Computed values

| crystal | space group | case | method | remark | quadrupolar coupling constant CQ for nitrogen-14 [MHz] | Voronoi atomic spin population ρ [electrons] |
|---|---|---|---|---|---|---|
| beta-Si3N4 | P6_3/m | Rh substituting for Si, charge -1, spin 1, about C1 symmetry, nucleus: N with 2 Si at 1.67 to 1.68 Å and 1 Rh at 1.91 Å, 1.91 Å from the atom with the most spin | r2SCAN on HSE06 geometries | - | -1.73 | 0.193 |
| cubic BN | - | pair made of Si substituting for B and interstitial H, charge +1, spin 1/2, about C3v symmetry, nucleus: N with 4 B at 1.57 Å, 3.16 Å from the atom with the most spin, mean of 3 alike | r2SCAN on HSE06 geometries | this charge is never the stable one | 0.24 | 0.002 |